First-principles data

When the lithium zirconium tantalum nitride LiZr2Ta3N6 (space group P63/mcm, No. 193) is calculated with r2SCAN, the incompressibility is 284 GPa.

When the (001) facet of CrMn5RhIr5Pd (space group I4mm, No. 107) (slab: large) is calculated with r2SCAN, the r²SCAN ΔE_ads(N) is -1.16 eV, the r²SCAN ΔE_ads(O) is 0.23 eV and the difference in adsorption energies (N minus O) at the r²SCAN level is -1.39 eV.

When TlScTeO6 (space group P321, No. 150) is calculated with r2SCAN, the incompressibility is 148 GPa.

We ran HSE06 on SrMn4(PO4)6 (space group R-3, No. 148) and found that its highest magnetic moment on any atom is 2.59 μ_B, its magnetization is 0.00 T and its E(lowest non-FM order) − E(FM) is -6 meV per magnetic atom.

We ran r²SCAN+U on α-Fe2O(PO4) and found that its modulus of rigidity is 52 GPa and its Young modulus is 138 GPa.

We ran the study of doping limits (r²SCAN, against HSE06's band edges) on Na2Sb2HTe2O12F (space group Imm2) and found that its p-type doping limit relative to the valence band maximum is 2.14 eV and its n-type Fermi-level pinning position below the conduction band edge is -0.34 eV.

We ran r2SCAN on AlTi15O32 (space group Cmmm) and found that its heat of formation is -3.27 eV atom⁻¹.

We ran DD-r²SCANH with spin-orbit coupling on Mo2Sb2O11 (space group R32, No. 155) and found that its calculated bandgap is 5.89 eV.